Re2SiGe (P21)
functional: HSE06 hybrid DFT
ΔE_f: -0.12 eV per atom

CaPAsO6 (P312)
functional: HSE06 hybrid DFT
calculated E_gap: 6.50 eV

NbZrInAl (#99)
functional: HSE06 hybrid DFT
calculated E_gap: 0.00 eV

Hf3TaSn2 (P-3m1), on the lattice of Ti3TaSn2
functional: r2SCAN meta-GGA
DOS near E_F (about ±0.2 eV): 0.447 states/eV per atom
Voigt–Reuss–Hill shear modulus: 72.63 GPa
polycrystalline Young's modulus (Hill): 196.3 GPa
elastic constant C11: 342.4 GPa
elastic constant C12: 183.8 GPa
elastic constant C13: 137.7 GPa

BaLiBi (#194)
functional: sX-LDA
calculated minimum direct band gap: 0.770 eV

C13H11Br2N2Sb (Cm), at 8 GPa
functional: DD-RSH-CAM
calculated E_gap: 3.37 eV

ZrPt2S6 (#12)
functional: GLLB-SC
electron effective mass m*: 0.89 mₑ

Sr2Ag2PSb (#187), (10-10) in-plane biaxial strain of +3%
functional: BEEF-vdW
calculated E_gap: 0.00 eV

lutetium scandium oxide (LuScO3) (#161)
functional: GGA-PBEsol
ΔE_f: -3.59 eV per atom

LaYBi2 (#123)
functional: HSE06 hybrid DFT
remark: without LO-TO splitting
highest phonon wavenumber at q = 0 (without LO–TO splitting): 134 cm^-1

TiAlRu (#51)
functional: SCAN+rVV10
V/N: 14.8 Å³ per atom

GaVO4 (Cmcm), +1.5% uniaxial strain along [100]
functional: GGA-PBEsol
V/N: 11.6 Å³ per atom

FeHf2Si2 (Immm)
functional: vdW-DF-cx
remark: doubtful: it includes the strain energy of another functional's geometry
ΔE_f: -0.81 eV per atom

NaVS2 (#160), [11-20] axis strained uniaxially by -2%
functional: DFT-LDA
remark: not the ground state
DOS near E_F (about ±0.2 eV): 0.961 states/eV per atom
Fermi velocity averaged over the Fermi surface: 0.970 10⁵ m/s
spin polarisation in the vicinity of the Fermi level: 96.52 %
maximum local spin moment: 2.129 Bohr magnetons

HfNb2Si2C5 (#160)
functional: optPBE-vdW
V/N: 13.3 Å³ per atom

RuNiAu5Al (#25), in the RuNiCu5Al lattice
functional: GGA-PBEsol
DOS near E_F (about ±0.2 eV): 0.615 states/eV per atom